Relaxed structures from a DFT study of Cr on Ga's site at the perfect screw dislocation in GaAs (F-43m)

They can include metastable forms and reference structures, such as a clean host or a free molecule. Learned potentials proposed many of the starting structures, and made any amorphous part.

The defect in the dipole's cell (As288CrGa287, charge +1, net moment 3.6 μB), relaxed in r2SCAN:
576
Lattice="21.2493 -19.6576 2.0034 20.655 19.6576 -2.0062 0 0 16.0337" pbc="T T T"
Ga 30.107 10.232 -0.966
As 13.84 9.345 -0.752
Ga 13.837 6.891 -0.682
As 27.778 9.461 -0.748
As 25.468 6.18 -0.561
Ga 16.154 10.177 -0.6
Ga 23.124 10.258 -0.567
As 16.151 12.633 -0.56
Ga 25.429 13.556 -0.59
As 18.511 6.123 -0.509
Ga 20.821 6.962 -0.489
As 20.81 9.418 -0.53
As 23.114 12.716 -0.504
Ga 18.459 13.473 -0.471
Ga 18.54 3.67 -0.364
As 18.432 15.927 -0.316
Ga 20.732 16.782 -0.29
Ga 40.718 0.396 0.039
As 20.659 19.232 -0.02
Ga 5.788 0.482 0.112
Ga 30.007 0.526 0.315
Ga 14.121 -2.954 0.38
Ga 27.971 -2.831 0.412
As 5.688 2.923 0.385
Ga 35.98 3.605 0.443
As 33.674 2.728 0.616
Ga 8.003 3.698 0.617
As 11.852 -3.882 0.693
As 8.009 6.164 0.728
As 30.39 -6.965 0.806
Ga 11.81 -6.297 0.775
Ga 31.29 6.952 0.914
As 10.334 9.405 0.969
As 31.292 9.41 0.988
As 9.459 -6.969 1.123
Ga 10.328 6.944 1.055
Ga 32.699 -6.177 1.166
As 28.949 6.235 1.227
Ga 12.663 10.184 1.204
As 32.586 -3.72 1.316
As 12.726 2.786 1.325
Ga 28.965 3.808 1.305
Ga 26.617 10.277 1.296
As 15.016 6.092 1.367
As 17.323 9.378 1.422
As 24.297 9.452 1.422
As 26.616 12.74 1.367
Ga 14.976 13.454 1.429
Ga 7.039 -2.768 1.528
Ga 15.029 3.634 1.515
As 21.992 6.154 1.523
Ga 17.331 6.922 1.471
Ga 24.304 6.995 1.451
Ga 19.636 10.215 1.474
As 19.623 12.671 1.528
Ga 21.932 13.512 1.524
As 4.738 -3.64 1.589
Ga 34.935 -2.943 1.632
As 26.669 2.902 1.579
As 10.71 -0.567 1.658
As 19.713 2.85 1.676
Ga 22.016 3.697 1.664
As 21.896 15.966 1.686
Ga 12.943 0.37 1.914
Ga 26.613 0.435 1.893
As 17.503 -0.452 2.019
As 34.85 -0.492 1.95
As 24.346 -0.398 1.975
Ga 2.281 0.438 2.008
Ga 19.797 0.402 1.965
Ga 37.188 0.362 2.031
As 6.956 -0.332 2.096
As 20.004 -16.81 2.303
Ga 22.307 -15.956 2.312
As 22.202 -3.691 2.278
Ga 17.57 -2.904 2.271
Ga 24.507 -2.84 2.308
As 22.283 -13.501 2.448
As 19.922 -6.988 2.439
Ga 22.232 -6.145 2.438
As 15.269 -3.751 2.401
As 37.163 2.807 2.401
Ga 4.536 3.734 2.406
Ga 17.625 -12.746 2.498
Ga 24.594 -12.664 2.516
As 17.62 -10.286 2.547
As 24.592 -10.205 2.541
Ga 19.933 -9.446 2.492
Ga 15.279 -6.206 2.54
As 29.259 -3.621 2.464
As 15.31 -13.587 2.6
As 26.901 -6.909 2.583
Ga 10.61 -2.913 2.612
Ga 26.905 -9.364 2.668
Ga 29.224 -6.087 2.738
As 9.175 3.015 2.718
Ga 12.966 -9.478 2.764
As 12.969 -7.028 2.775
Ga 32.486 3.633 2.752
As 32.479 6.099 2.845
Ga 30.064 0.554 2.939
Ga 30.113 10.247 3.044
Ga 9.074 0.61 3.066
As 11.522 6.112 3.127
As 33.913 -7.021 3.182
Ga 8.288 -6.1 3.191
Ga 11.523 3.644 3.225
As 30.148 2.976 3.266
Ga 13.839 6.922 3.329
Ga 27.787 7.003 3.28
As 13.83 9.384 3.256
As 27.785 9.46 3.273
As 8.313 -3.629 3.363
Cr 31.473 -2.828 3.358
As 25.471 6.184 3.448
Ga 16.151 10.192 3.408
Ga 23.121 10.251 3.442
As 16.141 12.648 3.447
Ga 25.425 13.548 3.41
As 18.504 6.112 3.498
Ga 20.816 6.955 3.517
As 20.807 9.412 3.477
As 23.112 12.708 3.502
Ga 18.452 13.484 3.539
As 36.208 -3.749 3.584
As 16.217 2.811 3.578
Ga 18.529 3.656 3.645
Ga 25.496 3.729 3.568
Ga 38.512 -2.906 3.702
Ga 3.541 -2.834 3.651
As 23.191 2.887 3.685
As 18.421 15.94 3.695
Ga 20.722 16.79 3.723
As 27.915 -0.333 3.872
As 38.45 -0.453 3.964
As 3.385 -0.394 3.995
As 20.965 -0.423 3.992
Ga 16.262 0.371 3.962
Ga 23.244 0.436 3.963
Ga 40.743 0.402 4.01
As 20.635 19.24 4.003
As 13.935 -0.481 4.064
Ga 5.652 0.441 4.075
Ga 33.871 0.378 4.109
As 23.482 -16.77 4.292
Ga 18.821 -16.004 4.337
As 18.741 -3.725 4.288
Ga 21.042 -2.874 4.255
Ga 18.762 -6.181 4.438
As 25.734 -3.639 4.359
Ga 14.076 -2.927 4.387
Ga 28.059 -2.77 4.389
As 5.71 2.91 4.394
As 18.8 -13.545 4.481
As 25.766 -13.469 4.526
Ga 21.113 -12.699 4.46
As 21.107 -10.24 4.498
Ga 23.422 -9.399 4.53
As 16.454 -7.021 4.529
As 23.415 -6.939 4.465
Ga 25.732 -6.098 4.55
As 31.666 -0.593 4.488
Ga 35.99 3.636 4.469
Ga 14.147 -12.764 4.65
Ga 16.458 -9.477 4.568
Ga 28.079 -12.645 4.693
As 14.146 -10.311 4.718
As 28.083 -10.19 4.694
As 11.743 -3.662 4.679
As 33.684 2.797 4.664
Ga 7.998 3.838 4.676
As 7.989 6.261 4.75
As 30.415 -6.933 4.812
Ga 11.758 -6.148 4.775
Ga 30.407 -9.395 4.915
Ga 31.287 6.936 4.915
As 10.337 9.428 4.974
As 31.289 9.398 4.99
As 9.45 -6.947 5.139
Ga 10.334 6.967 5.058
Ga 32.759 -6.207 5.156
As 32.836 -3.769 5.238
As 28.968 6.152 5.241
Ga 12.659 10.212 5.229
Ga 26.605 10.286 5.3
As 12.719 2.735 5.362
Ga 28.972 3.683 5.361
As 15.011 6.075 5.369
As 17.322 9.375 5.425
As 24.292 9.447 5.431
As 26.599 12.739 5.377
Ga 14.978 13.454 5.449
Ga 7.058 -2.81 5.502
Ga 15.026 3.609 5.53
As 21.987 6.155 5.53
Ga 17.327 6.916 5.478
Ga 24.299 6.99 5.459
Ga 19.636 10.215 5.48
As 19.628 12.673 5.531
Ga 21.939 13.517 5.529
As 4.744 -3.656 5.588
Ga 35.104 -2.934 5.628
As 26.652 2.918 5.588
Ga 9.038 0.558 5.671
As 19.712 2.85 5.68
Ga 22.016 3.701 5.666
As 21.909 15.974 5.687
Ga 19.78 0.4 5.94
Ga 26.756 0.478 5.863
As 17.498 -0.46 5.964
As 35.149 -0.486 5.97
As 6.831 -0.388 6.026
As 24.449 -0.381 5.978
Ga 37.388 0.39 6.037
Ga 12.847 0.329 6.128
Ga 2.275 0.438 6.053
As 20.008 -16.808 6.304
Ga 22.31 -15.959 6.313
As 22.23 -3.679 6.286
Ga 17.561 -2.909 6.263
Ga 24.541 -2.826 6.315
Ga 22.244 -6.136 6.449
As 15.262 -3.76 6.381
As 37.204 2.822 6.404
Ga 4.531 3.731 6.388
As 22.29 -13.503 6.453
Ga 17.633 -12.732 6.509
Ga 24.601 -12.66 6.524
As 24.594 -10.204 6.549
Ga 19.94 -9.436 6.503
As 19.932 -6.978 6.451
Ga 15.276 -6.214 6.534
As 15.32 -13.564 6.621
As 17.627 -10.274 6.56
As 26.909 -6.92 6.592
As 29.257 -3.636 6.559
As 9.169 2.873 6.649
Ga 12.962 -9.483 6.737
Ga 26.912 -9.379 6.671
As 12.959 -7.027 6.722
Ga 29.23 -6.097 6.755
Ga 10.606 -3.014 6.825
Ga 32.441 3.645 6.802
As 32.464 6.109 6.863
As 31.679 -0.572 7.026
Ga 30.108 10.232 7.049
As 10.693 -0.589 7.08
As 11.506 6.107 7.126
As 33.902 -6.983 7.234
Ga 8.266 -6.108 7.211
Ga 31.6 -3.006 7.173
Ga 11.478 3.644 7.197
As 13.837 9.355 7.25
Ga 13.835 6.898 7.326
Ga 27.778 7.013 7.253
As 27.778 9.462 7.263
As 8.268 -3.65 7.404
As 30.132 2.871 7.355
Ga 16.153 10.18 7.415
Ga 23.124 10.258 7.45
Ga 25.428 13.556 7.426
As 18.51 6.124 7.507
As 25.469 6.178 7.453
Ga 20.821 6.963 7.527
As 20.809 9.419 7.486
As 16.151 12.635 7.454
As 23.112 12.717 7.513
Ga 18.46 13.475 7.546
As 36.231 -3.753 7.634
As 16.241 2.816 7.593
Ga 25.489 3.723 7.601
Ga 38.523 -2.903 7.735
Ga 3.557 -2.827 7.653
As 23.182 2.886 7.689
Ga 18.54 3.67 7.651
As 18.442 15.929 7.707
Ga 20.739 16.783 7.73
Ga 33.837 0.347 7.912
Ga 23.233 0.434 7.934
As 38.455 -0.456 8.037
As 3.484 -0.382 8.008
As 20.937 -0.419 7.981
As 27.797 -0.384 7.967
Ga 16.426 0.38 7.965
As 20.663 19.232 7.998
As 14.185 -0.504 8.051
Ga 40.734 0.404 8.052
Ga 5.788 0.483 8.128
As 23.475 -16.767 8.303
Ga 18.844 -15.983 8.346
As 18.729 -3.718 8.289
Ga 21.034 -2.869 8.251
Ga 18.753 -6.175 8.444
As 25.712 -3.653 8.383
Ga 14.12 -2.955 8.395
Ga 29.995 0.57 8.37
As 5.688 2.923 8.401
As 18.814 -13.531 8.488
As 25.766 -13.47 8.537
Ga 21.123 -12.693 8.465
As 21.113 -10.238 8.505
Ga 23.425 -9.4 8.539
As 16.442 -7.012 8.537
As 23.417 -6.944 8.475
Ga 28.028 -2.807 8.459
Ga 35.99 3.619 8.464
Ga 16.449 -9.47 8.577
Ga 25.731 -6.108 8.557
As 33.685 2.751 8.644
Ga 8.003 3.697 8.633
Ga 14.134 -12.745 8.663
Ga 28.073 -12.628 8.737
As 14.127 -10.282 8.726
As 28.079 -10.178 8.721
As 11.851 -3.882 8.708
As 8.009 6.163 8.744
As 30.407 -6.939 8.833
Ga 11.81 -6.297 8.791
Ga 30.41 -9.403 8.933
Ga 31.29 6.958 8.931
As 10.335 9.401 8.985
As 31.293 9.415 9.005
As 9.459 -6.97 9.138
Ga 10.328 6.941 9.07
Ga 32.716 -6.146 9.207
As 28.944 6.257 9.241
Ga 12.666 10.169 9.216
As 32.708 -3.667 9.324
As 12.725 2.786 9.339
Ga 28.957 3.837 9.325
Ga 26.617 10.276 9.311
As 15.015 6.094 9.378
As 17.321 9.379 9.438
As 24.297 9.452 9.437
As 26.616 12.739 9.382
Ga 14.98 13.446 9.448
Ga 7.036 -2.769 9.546
Ga 15.028 3.635 9.528
As 21.993 6.154 9.538
Ga 17.329 6.922 9.487
Ga 24.305 6.995 9.465
Ga 19.634 10.216 9.491
As 19.62 12.672 9.547
Ga 21.93 13.512 9.543
As 4.734 -3.641 9.607
Ga 35.036 -2.926 9.624
As 26.668 2.907 9.597
As 10.709 -0.567 9.674
As 19.713 2.85 9.691
Ga 22.016 3.697 9.678
As 21.892 15.965 9.711
Ga 12.943 0.37 9.929
Ga 26.608 0.438 9.913
As 17.503 -0.451 10.033
As 34.906 -0.482 9.962
As 24.341 -0.396 9.992
Ga 2.284 0.437 10.026
Ga 19.797 0.402 9.979
Ga 37.226 0.376 10.045
As 6.953 -0.333 10.114
As 20.012 -16.804 10.319
Ga 22.313 -15.952 10.328
As 22.2 -3.69 10.29
Ga 17.571 -2.904 10.282
Ga 24.501 -2.837 10.321
As 15.27 -3.75 10.415
As 37.175 2.817 10.419
Ga 4.534 3.73 10.423
As 22.287 -13.497 10.464
Ga 17.63 -12.739 10.515
Ga 24.598 -12.66 10.532
Ga 19.935 -9.443 10.508
As 19.924 -6.986 10.454
Ga 22.233 -6.144 10.453
As 15.316 -13.576 10.618
As 17.623 -10.281 10.563
As 24.595 -10.201 10.559
As 26.912 -6.902 10.607
Ga 15.279 -6.205 10.555
As 29.269 -3.622 10.6
Ga 10.61 -2.913 10.629
Ga 26.908 -9.359 10.687
As 9.174 3.012 10.735
Ga 12.967 -9.475 10.781
As 12.969 -7.025 10.791
Ga 29.242 -6.093 10.78
Ga 32.482 3.643 10.778
As 32.479 6.107 10.864
Ga 30.021 0.616 10.954
Ga 9.072 0.607 11.082
As 11.521 6.106 11.143
Ga 30.113 10.249 11.061
As 33.922 -7.04 11.202
Ga 8.288 -6.1 11.207
Ga 11.522 3.64 11.241
As 30.132 3.02 11.288
Ga 13.84 6.912 11.344
Ga 27.783 7.01 11.301
As 13.831 9.371 11.272
As 27.784 9.466 11.291
As 8.313 -3.629 11.38
Ga 31.562 -2.91 11.375
Ga 16.149 10.188 11.427
Ga 25.426 13.545 11.427
As 18.503 6.111 11.514
As 25.469 6.187 11.465
Ga 20.816 6.954 11.533
As 20.807 9.411 11.493
Ga 23.121 10.249 11.458
As 16.138 12.645 11.47
As 23.112 12.706 11.518
As 36.221 -3.758 11.608
As 16.216 2.812 11.594
Ga 25.492 3.732 11.584
Ga 18.449 13.481 11.56
Ga 38.519 -2.908 11.728
Ga 3.538 -2.836 11.673
As 23.188 2.888 11.702
Ga 18.528 3.655 11.661
As 18.406 15.936 11.728
Ga 20.711 16.787 11.749
As 27.903 -0.332 11.897
As 38.459 -0.456 11.985
As 3.383 -0.396 12.015
As 20.96 -0.422 12.007
Ga 16.262 0.372 11.978
Ga 23.238 0.439 11.98
Ga 40.749 0.4 12.03
As 20.629 19.237 12.027
As 13.935 -0.481 12.081
Ga 5.65 0.438 12.094
Ga 33.898 0.369 12.102
As 23.482 -16.771 12.309
As 18.735 -3.726 12.301
Ga 21.032 -2.873 12.265
As 31.663 -0.57 12.347
Ga 18.83 -15.998 12.354
As 25.687 -3.639 12.385
Ga 14.078 -2.926 12.402
Ga 27.989 -2.772 12.435
As 5.708 2.906 12.412
As 18.804 -13.541 12.498
As 25.762 -13.474 12.543
Ga 21.115 -12.698 12.477
As 21.106 -10.24 12.515
Ga 23.419 -9.401 12.546
As 16.452 -7.02 12.545
As 23.409 -6.942 12.481
Ga 18.76 -6.181 12.453
Ga 35.987 3.633 12.485
Ga 16.458 -9.475 12.584
Ga 25.723 -6.099 12.565
Ga 14.148 -12.759 12.668
Ga 28.075 -12.655 12.71
As 14.147 -10.308 12.735
As 28.075 -10.203 12.712
As 11.744 -3.661 12.695
As 33.683 2.785 12.678
Ga 7.995 3.831 12.694
As 30.409 -6.972 12.845
Ga 11.759 -6.146 12.792
As 7.985 6.252 12.767
Ga 30.401 -9.425 12.938
Ga 31.285 6.94 12.933
As 10.335 9.407 12.995
As 31.289 9.401 13.008
Ga 10.331 6.951 13.078
As 9.45 -6.945 13.156
Ga 32.76 -6.305 13.197
As 32.8 -3.892 13.284
As 28.964 6.163 13.265
Ga 12.663 10.171 13.257
Ga 26.605 10.285 13.321
As 12.719 2.735 13.38
Ga 28.962 3.697 13.385
As 15.011 6.072 13.389
As 17.322 9.373 13.443
As 24.292 9.447 13.448
As 26.6 12.739 13.396
Ga 7.059 -2.811 13.519
Ga 15.026 3.608 13.548
As 21.987 6.155 13.547
Ga 17.326 6.913 13.496
Ga 24.298 6.99 13.477
Ga 19.636 10.213 13.497
As 19.628 12.671 13.549
Ga 14.968 13.444 13.474
Ga 21.939 13.515 13.546
As 4.745 -3.658 13.606
Ga 35.063 -2.962 13.626
As 26.645 2.922 13.607
Ga 9.038 0.556 13.689
As 19.711 2.85 13.697
Ga 22.014 3.701 13.684
As 21.908 15.972 13.705
Ga 26.744 0.482 13.884
As 17.497 -0.46 13.982
As 35.135 -0.512 13.977
As 6.831 -0.39 14.044
As 24.437 -0.379 13.996
Ga 19.779 0.4 13.958
Ga 12.848 0.329 14.146
Ga 2.271 0.435 14.074
Ga 37.375 0.373 14.052
As 20.009 -16.81 14.322
Ga 22.31 -15.962 14.331
As 22.198 -3.683 14.303
Ga 17.561 -2.909 14.28
Ga 24.496 -2.825 14.33
As 15.261 -3.76 14.398
As 37.196 2.808 14.419
Ga 4.528 3.726 14.406
As 22.287 -13.506 14.47
Ga 17.631 -12.735 14.526
Ga 24.597 -12.666 14.541
Ga 19.936 -9.439 14.52
As 19.925 -6.982 14.468
Ga 22.235 -6.14 14.464
As 15.318 -13.567 14.638
As 17.624 -10.277 14.577
As 24.587 -10.211 14.565
As 26.893 -6.934 14.605
Ga 15.276 -6.214 14.551
As 29.21 -3.658 14.559
Ga 26.904 -9.391 14.687
As 12.959 -7.027 14.739
As 9.169 2.87 14.668
Ga 12.962 -9.482 14.755
Ga 29.211 -6.115 14.77
Ga 10.609 -3.015 14.842
Ga 32.436 3.638 14.814
As 31.654 -0.624 14.938
As 32.461 6.102 14.877
As 10.694 -0.589 15.098
As 11.506 6.103 15.147
Ga 8.267 -6.108 15.229
Ga 31.551 -3.058 15.176
Ga 11.478 3.641 15.217
As 33.91 -7.04 15.262
Ga 27.778 7.013 15.278
As 8.27 -3.65 15.421
As 30.131 2.849 15.363
As 16.241 2.816 15.612
Ga 25.487 3.725 15.62
As 36.165 -3.762 15.663
Ga 3.557 -2.828 15.67
As 23.18 2.887 15.708
Ga 38.476 -2.913 15.762
Ga 33.796 0.314 15.901
As 3.484 -0.383 16.026
As 20.934 -0.419 16.001
As 27.789 -0.396 15.977
Ga 16.426 0.38 15.983
Ga 23.23 0.435 15.954
As 14.185 -0.504 16.069
As 38.433 -0.465 16.06
As 23.471 -16.771 16.322
As 18.723 -3.72 16.31
Ga 21.026 -2.869 16.275
Ga 18.837 -15.992 16.362
As 25.668 -3.666 16.382
As 18.809 -13.54 16.505
Ga 21.118 -12.7 16.483
As 21.106 -10.244 16.523
As 23.403 -6.952 16.491
Ga 18.751 -6.177 16.462
As 25.761 -13.476 16.555
Ga 16.447 -9.473 16.595
Ga 23.418 -9.407 16.556
As 16.44 -7.015 16.555
Ga 25.714 -6.118 16.568
Ga 14.132 -12.749 16.679
As 14.125 -10.285 16.743
As 28.069 -10.19 16.736
Ga 28.068 -12.638 16.754
Ga 30.4 -9.423 16.949
